DFT results

polar orthorhombic (Pca21) ZrO2 with Mg on 3.12% of the cation sites and compensating vacancies on 1.56% of the O sites, clamped to the polar phase's (001) plane at +2% biaxial strain, in its own lowest orientation, one quasi-random Zr31MgO63 cell by DFT-PBEsol (remark: not checked against measurements) -> shortest pseudocubic lattice parameter 4.990 Å, intermediate edge length of the pseudocubic cell 5.150 Å, largest pseudocubic lattice parameter 5.353 Å
gas-phase reaction MoCl4(OH) → MoCl4 + OH by PBE0-D3(BJ) (remark: not checked against measurements) -> bond dissociation energy at 298 K (as an enthalpy) 237.2 kJ/mol, reaction entropy at 298 K and 1 bar 142 J/(mol K)
non-crystalline Ga-Zn oxide of metal composition Ga:Zn = 2:1, Ga atom (neighbours O at 1.86, 1.87, 1.87 and 1.89 Å; H at 1.95 Å; nearest metal Ga at 2.72 Å; 1.95 Å from the defect) at an O vacancy holding two H (charge +1; as two H on metals; the missing O was bonded to 2 Ga and 2 Zn; nearest metals Ga at 2.2 Å, Zn at 2.4 Å, Ga at 2.4 Å, Zn at 2.6 Å and Ga at 3.6 Å) by DFT-r2SCAN (remark: a learned potential made the glass; this method's Ga and In couplings were 30 to 70% too small in two measured radicals; the isotropic part lacks core polarization; this form is never the stable one in HSE06) -> isotropic ⁶⁹Ga hyperfine interaction A_iso -158 MHz, principal value of A(⁶⁹Ga) with the smallest magnitude -146 MHz, ⁶⁹Ga HFC tensor principal value of intermediate magnitude -161 MHz, largest-magnitude principal value of the ⁶⁹Ga hyperfine tensor -168 MHz
otherwise hydrogen-covered (110) surface of silicon, reaction SiH2CH3* + H* → SiH2* + CH4(g) (elimination from an adsorbed fragment; the group's CH3 leaves with the other site's H) at two bonded surface atoms (Si-SiH2CH3 and Si-H), calculated in a cell of 1.25 square nanometers by RPBE//r2SCAN+rVV10 (remark: not checked against measurements; the path's product lies well above the lowest) -> reaction energy (to the adsorbed products, before desorption) 1.90 eV
gaseous tricarbonyl(1,3-cyclohexadiene)ruthenium (Ru(chd)(CO)3), Ru atom (bonded to 7 C), isolated molecule by r2SCAN on r2SCAN+rVV10 geometries -> Bader atomic charge q(Ru) in the electronic ground state 0.72 e, Bader charge on core-ionised Ru, counting the hole's positive charge 0.35 e
SiO2 (silicon(IV) oxide) in P3121, No. 152, α-quartz form, balanced biaxial tensile strain parallel to (10-10), with Poisson relaxation along the normal by DFT-PBEsol -> mean in-plane true stress σ_∥ (biaxial ε = 5.2%) 5.50 GPa, mean in-plane true stress σ_∥ (biaxial ε = 5.5%) 5.99 GPa, mean in-plane true stress σ_∥ (biaxial ε = 6%) 7.00 GPa, mean in-plane true stress σ_∥ (biaxial ε = 8%) 10.9 GPa, mean in-plane true stress σ_∥ (biaxial ε = 10%) 14.7 GPa, mean in-plane true stress σ_∥ (biaxial ε = 12%) 18.4 GPa
the gas-phase ion-pair formation e⁻ + SiH3(NEt2) → SiH2(NEt2)⁺ + H⁻ + e⁻ by r2SCAN-D4//ωB97X-D3(BJ) (remark: not checked against measurements) -> minimum energy thermochemically required for the reaction at 0 K 9.12 eV
Zn_Pt in PtSi(011) (Si-terminated, site depth 1.0 Å), c > a > b cell setting, Zn does not stay on the site when relaxed by r2SCAN+rVV10 on rescaled rev-vdW-DF2 geometries (remark: the same calculation in rev-vdW-DF2 missed its lab check on pure metals) -> Zn-for-Pt substitution energy vs. solid zinc and platinum 1.57 eV, E_segr from a like site at 4.0 Å depth to this site (negative if exothermic) -0.66 eV